First-principles data

With PBEsol, we obtain for AlTiBi₂O₆ (Fm3̄m, #225) (external pressure of 6 GPa) (remark: doubtful) a density of states within about 0.2 eV of the Fermi level of 0.318 states/eV per atom. With rSCAN, we obtain for NbTi₂N₃ (P3̄m1, #164) a density of states within about 0.2 eV of the Fermi level of 0.464 states/eV per atom.